First-principles data

Task: estimate the r²SCAN result for a (100)-oriented Ta8W surface (#139) (14.7 Å slab).
Answer: work function Φ 3.81 eV

Q: What does optB86b-vdW give for a (10-10) film of Mg6La2Ge3 (about 7 Å thick (on the ordered crystal's own axes))?
A: The work function Φ is 3.85 eV.

Q: What does LDA give for an atomically thin sheet of Ta2WS5Se (#8) (1-layer-thick film) (remark: doubtful)?
A: The work function Φ is 6.13 eV.

Q: What does GGA-PBEsol give for a (010)-oriented α-RhBi2 surface (3.4 Å slab)?
A: The work function Φ is 4.35 eV.

Q: What does GGA-PBEsol give for a (100)-oriented MgNiP surface (#129) (7.5 Å slab)?
A: The work function Φ is 4.29 eV.

Q: What does r²SCAN give for a (0001)-oriented Ir2CoAl4 surface (#166) (13.3 Å slab)?
A: The work function Φ is 4.51 eV.

Task: estimate the r²SCAN result for a (100)-oriented Sc2Cu2In surface (#127) (14.3 Å slab).
Answer: work function Φ 3.41 eV

Q: What does GGA-PBEsol give for a (11-20)-oriented YZrB4 surface (#191) (6.4 Å slab)?
A: The work function Φ is 3.52 eV.

Q: What does r²SCAN give for a (10-10)-oriented Fe3Sn surface (#194) (4.6 Å slab)?
A: The work function Φ is 4.55 eV.

Task: estimate the r²SCAN+SOC result for a (100)-oriented PtZn3 surface (#139) (7.5 Å slab) (remark: doubtful).
Answer: work function Φ 4.52 eV

Q: What does r²SCAN+rVV10 give for an atomically thin sheet of W2N3 (#194) (3 monolayers)?
A: The work function Φ is 7.23 eV.

Q: What does r²SCAN give for a (11-20)-oriented Mg3TiRh4 surface (#166) (4.3 Å slab)?
A: The work function Φ is 4.21 eV.

Task: estimate the r²SCAN result for the (110) surface of Zr2ZnIn (Pmmm) (7.4 Å film).
Answer: work function Φ 4.14 eV

Q: What does GGA-PBEsol give for a (010)-oriented Ni2GaS3 surface (#9) (5.4 Å slab)?
A: The work function Φ is 5.42 eV.

Task: estimate the r²SCAN+SOC result for the (110) surface of Ag4TeSe5 (I4/m) (12.3 Å film).
Answer: work function Φ 4.95 eV

Task: estimate the MS-PBEl result for a film with its surfaces parallel to the (11-20) planes of Y4PdCu2Zn (roughly 7 Å in thickness, a {110} face of the cubic parent, outermost copper substituted with gold).
Answer: work function Φ 3.27 eV

Task: estimate the GGA-PBEsol result for a (110)-oriented Nb3In surface (#123) (4.8 Å slab).
Answer: work function Φ 4.61 eV

Task: estimate the HSE result for the (0001) surface of Pd3Cu (P63/mmc) (11.1 Å film).
Answer: work function Φ 5.19 eV

Q: What does vdW-DF3-opt2 give for the (11-20) surface of Ti4SnPN2 (P-6m2) (7.8 Å film)?
A: The work function Φ is 3.95 eV.

Q: What does r²SCAN+SOC give for a (110)-oriented IrRh2Al3 surface (#123) (8.4 Å slab)?
A: The work function Φ is 4.98 eV.

Q: What does r²SCAN+rVV10 give for a (100)-oriented W2CoPt surface (#139) (9.4 Å slab)?
A: The work function Φ is 4.67 eV.

Task: estimate the r²SCAN+rVV10 result for the (100) surface of MgHf2Ni2 (P4/mbm) (7.2 Å film).
Answer: work function Φ 4.07 eV

Task: estimate the GGA-PBEsol result for the (110) surface of Ta2Ni3 (P4/nmm) (8.9 Å film).
Answer: work function Φ 4.79 eV

Task: estimate the HSE result for a (10-10)-oriented Cr2Al surface (#164) (3.5 Å slab).
Answer: work function Φ 3.78 eV

Task: estimate the GGA-PBEsol result for a (0001)-oriented Ti4Ir2Co surface (#166) (13.8 Å slab).
Answer: work function Φ 3.05 eV

Q: What does r²SCAN+SOC give for a (11-20)-oriented BaLa2Pt surface (#166) (8.4 Å slab)?
A: The work function Φ is 2.62 eV.

Q: What does HSE give for a (10-10)-oriented PdNi3 surface (#166) (4.4 Å slab) (remark: doubtful)?
A: The work function Φ is 4.45 eV.

Q: What does r²SCAN+SOC give for the (110) surface of La3Cu (P4/mmm) (7.7 Å film)?
A: The work function Φ is 2.76 eV.

Task: estimate the HSE03 result for a film with its surfaces parallel to the (110) planes of IrCoCuAl (roughly 8 Å in thickness, outermost Al sites occupied by Ga) (remark: doubtful).
Answer: work function Φ 4.70 eV

Task: estimate the HSE result for a (110)-oriented Y5Au4Al surface (#123) (7.5 Å slab).
Answer: work function Φ 3.39 eV

Q: What does LDA give for the (10-11) surface of PtAu2 (P-3m1) (11.6 Å film)?
A: The work function Φ is 5.57 eV.

Task: estimate the r²SCAN result for a (100)-oriented Hf3CoGe2 surface (#62) (10.5 Å slab).
Answer: work function Φ 4.17 eV